Simulation summary

Compound & System & Theory & Remark & TS energy (relative to the isolated molecule and bare glass) [eV] & Reaction barrier measured from the molecule's most stable state beside the bond [eV] \\
\hline
a-SiC:H with 42 at.% H (modeled as Si$_{40}$C$_{44}$H$_{60}$) & reaction Si-C + CH3OH → Si-OCH3 + H-C of one molecule with one Si-C bond, one representative site: d(Si–C) = 1.86 Å, attacked Si neighbors 1 H + 3 C, leaving C neighbors 4 Si, ∠Si–C–Si = 95°, 104°, 109° from this bond & rev-vdW-DF2 on r2SCAN+rVV10 geometries & barely checked against measurements; the glass is a bond-switching model; probably about 0.2 eV too low, to judge by coupled cluster on molecules & 2.83 & 2.22 \\
fluorosilicate glass (SiOF) with 7 atomic percent fluorine (model composition Si$_{36}$F$_{8}$O$_{68}$) & reaction Si-O + HBr → Si-Br + H-O of one molecule with one Si-O bond, attack on Si bonded to 4 O, cleaving one typical 1.62 Å bond to O that bridges 2 Si at 142° & r2SCAN+rVV10 & barely checked against measurements; the glass is a bond-switching model; probably about 0.2 eV too low, to judge by coupled cluster on molecules; the highest of 2 saddles & 1.75 & 2.20 \\